| Formula | Symmetry | Case | Method | Remark | Result |
|---|---|---|---|---|---|
| a-InGaZnO (In:Ga:Zn = 1:2:1) | - | O atom (bonded to 1 In, 2 Ga and 1 Zn; 2.94 Å from the defect) at interstitial H (charge -1; as H on metal; nearest metals Ga at 1.6 Å, Ga at 2.4 Å, Ga at 2.7 Å, Ga at 2.8 Å and Zn at 3.4 Å) | LAK on r2SCAN geometries | such values missed their lab check; a learned potential made the glass; usually not the lowest form at this charge | ¹⁷O QCC (C_Q) 1.70 MHz |
| a-InGaZnO (In:Ga:Zn = 2:2:1) | - | O atom (bonded to 1 In, 1 Ga and 1 Zn at 1.79 to 2.05 Å), quenched sample no. 2, free of defects | LAK on r2SCAN geometries | such values missed their lab check; a learned potential made the glass | ¹⁷O QCC (C_Q) 5.14 MHz |
| gas-phase electron-impact dissociative ionization CFClBr + e⁻ → F⁺ + CClBr + 2e⁻ | - | - | PBE0-D3(BJ)//ωB97X-D3(BJ) | not checked against measurements | reaction threshold energy from thermochemistry at 0 K 21.79 eV |
| dissociation of adsorbed SiHF into adsorbed SiF and H on Mo/Si-terminated tetragonal MoSi$_{2}$(110) | - | - | rev-vdW-DF2 | not checked against measurements | ΔE$_{rxn}$ (species adsorbed separately) 0.12 eV |
| α-cristobalite SiO2(101) with 4.9 single silanols per nm² | - | N atom (in C12H31AlN3; bonded to 2 C and Al; accepting an H bond from O) of reacted Al(NEt2)3 (turned into C12H31AlN3 (with H from the slab, on O)), coverage 0.61 per nm² | r2SCAN ΔSCF on r2SCAN+rVV10 geometries | its lab check passed, but had no case like this; other products may be lower | N 1s binding energy (referenced to the vacuum level of the adsorbate-free surface, calibrated to one measured line) 403.48 eV |
| Pd1 Si1 | Pnma, orthorhombic | [010](101) slip, slip between adjacent atomic layers 1.55 Å apart, cell setting with b < a < c | LDA on r2SCAN geometries | not checked against measurements | unstable stacking fault energy γ$_{usf}$ with relaxation only normal to the slip plane 1162 mJ/m² |
| the reaction Ti(NH)Cl* → Ti(NH)* + Cl* on N/Ti-terminated TiN(100) | - | - | rev-vdW-DF2 | this method puts whole depositions too far uphill | ΔE$_{rxn}$ (species adsorbed separately) 1.45 eV |
| N on O's site with added H near the interface of amorphous SiO2 on amorphous InGaZnO4 (model 2) | - | 1.8 Å into the amorphous SiO2 from interface 1 | HSE06 hybrid DFT | one site in one model; the passivant doesn't stay bonded at the defect; this method missed its lab check | thermodynamic transition level ε(+3/+2) relative to the valence band maximum of amorphous InGaZnO$_{4}$ 0.62 eV; thermodynamic transition level ε(+2/0) relative to the valence band maximum of amorphous InGaZnO$_{4}$ 0.81 eV |
| C$_{6}$H$_{6}$* on Ru(0001) | - | A = 1.59 nm² | rev-vdW-DF2 | - | work function Φ at 0.6 nm⁻² 4.62 eV; average net Bader charge on each adsorbate at 0.6 nm^-2 -0.31 e; work function Φ at 1.3 nm⁻² 4.13 eV; average net Bader charge on each adsorbate at 1.3 nm^-2 -0.40 e; work function Φ at 1.9 nm⁻² 3.77 eV; average net Bader charge on each adsorbate at 1.9 nm^-2 -0.46 e |
| the reaction CH2CHCCH* → CH2CHCC* + H* on Cu(111) | - | - | RPBE//rev-vdW-DF2 | not checked against measurements | ΔE$_{rxn}$ (species adsorbed separately) 0.26 eV |
| the reaction SiO* → O* + Si* on Rh(111) | - | - | optB88-vdW//rev-vdW-DF2 | the same calculation in rev-vdW-DF2 missed its lab check | energy barrier for the surface reaction from the adsorbed initial state 1.06 eV; transition-state energy referenced to the vapour-phase reactant -1.75 eV |
| polar orthorhombic (Pca21) HfO2 with Ce on 12.5% of the cation sites, with the dopants filling adjacent cation planes in turn, normal to the polar phase's a axis | - | stress-free, Hf28Ce4O64 cell, uniform polarization reversal through the tetragonal structure | DFT (PBEsol) | the same calculation in r2SCAN+rVV10 missed its lab check; the tetragonal structure is no minimum here, so the path may pass by others; real films switch at far lower fields | intrinsic coercive field for forward switching, from the steepest slope of the energy path 13.3 MV/cm; intrinsic coercive field from max. dE/dP along the path, backward switching 13.4 MV/cm |
| dangling bond on an O atom bonded to two Al, near the interface between amorphous Al$_{2}$O$_{3}$ and 1L MoS$_{2}$ | - | in the amorphous Al$_{2}$O$_{3}$, 1.2 Å away from interface 1 | HSE06+D3(BJ) | one site in one model; a metastable level; the defect moves or rebonds away from this site; includes a wider rearrangement of the stack; not converged with the cell's size; its depth differs with its charge; this method missed its lab check; includes rebonding | mass-weighted displacement ΔQ between charge states +1 and 0 72.1 amu^½ Å |
| SiF$_{2}$(SH)⁺ → SH⁺ + SiF$_{2}$ (gas phase) | - | - | ωB97M-V//ωB97X-D3(BJ) | not checked against measurements | 0 K dissociation energy 4.19 eV |
| monoclinic HfO$_{2}$ | P2$_{1}$/c, monoclinic | carbon replacing oxygen, charge -2, on the O site with 4 Hf at 2.14 to 2.25 Å, atom: C with 4 Hf at 2.10 to 2.15 Å and 2 O at 2.63 to 2.68 Å, part of the defect | r2SCAN meta-GGA | - | ground-state Bader charge of C -1.83 e |
| the gas-phase reaction SiH3Et → SiH4 + C2H4 | - | - | ωB97M-V//PBE0-D3(BJ) | not checked against measurements | one-step enthalpy of the transition state relative to the reactants at 298 K 329.9 kJ/mol; activation Gibbs energy ΔG‡ at 298 K and 1 bar for a single step 334 kJ/mol; activation Gibbs energy ΔG‡ at 500 K and 1 bar for a single step 337 kJ/mol; activation Gibbs energy ΔG‡ at 700 K and 1 bar for a single step 340 kJ/mol |